When RhGa4Al (I4/mcm) is calculated with MS2, the DOS near E_F (about ±0.4 eV) is 0.352 states/eV per atom.
When Li3PdGa2Al3 (P-62m) is calculated with BEEF-vdW, the computed energy gap is 0.00 eV.
When a neutral Mg interstitial in Mg2Au3Ag4 (C2/m) (36-atom cell, from the pure elements) is calculated with AM05 (remark: doubtful: it includes the strain energy of another functional's geometry), the formation energy is 1.53 eV.
When MoO3 (P1) is calculated with DFT-PBEsol, the cell parameter a is 5.343 Å, the cell parameter along the b axis is 5.357 Å and the lattice constant c is 7.779 Å.
We ran MEAM (force field) on V2Pd5 (C2/c) and found that its volume per atom is 14.5 Å3/atom.
When a (11-20)-oriented GaInAs2 surface (R-3m) (3.9 Å film) is calculated with DFT (r2SCAN), the nearest-neighbor distance averaged over all atoms is 2.472 Å, the slab thickness between the outermost nuclei is 2.286 Å and the separation of the closest pair of atoms is 2.421 Å.
When Al2Ga6AsSb7 (Cm) is calculated with DFT (r2SCAN), the cell parameter a is 29.24 Å, the cell parameter along the b axis is 4.291 Å, the lattice constant c is 7.423 Å and the conventional-cell β is 104.7 degrees.
When a (010)-oriented double perovskite NiMnLa2O6 surface (P2_1/c) (5.4 Å film) is calculated with hybrid DFT (HSE06), the ionization potential is 6.15 eV.
We ran HSE03 on the (100) surface of TaMnPt2 (I4/mmm) (7.7 Å film) and found that its DOS near E_F (about ±0.2 eV) is 0.534 states/eV per atom, its spin polarization near E_F is 5.08 % and its maximum spin magnetic moment on a single atom is 4.592 μB.
When the (10-11) surface of RhCo4 (R-3m) (8.8 Å film) is calculated with DFT-PBEsol, the surface energy per unit area is 2.72 J/m².
We ran hybrid DFT (HSE06) on a (101)-oriented SnCa4P surface (P4/mmm) (12.3 Å film) and found that its computed energy gap is 0.00 eV.
We ran DFT-PBEsol on a neutral vacancy on the Al sublattice (site 2 of 2) in Al3Ga4P7 (Imm2) (28-atom cell, from the pure elements) (remark: doubtful) and found that its formation energy is 4.82 eV.
When SnZnMg2Se4 (I-42m) is calculated with PET-OMAD-S (machine-learned potential), the volume per atom is 27.4 Å3/atom.
We ran DFT (r2SCAN) on In3Bi3Te2Se4 (P1) and found that its electron band mass is 0.51 m0.
We ran DFT-PBEsol on the (10-11) surface of MgBe2P2 (P-3m1) (14.0 Å film) and found that its electron affinity (EA) is 3.35 eV.
When neutral antisite Au on the Bi sublattice in BiAu7 (Fm-3m) (32-atom cell, Au-rich) is calculated with PET-OMAD-S (machine-learned potential), the formation energy is -0.02 eV.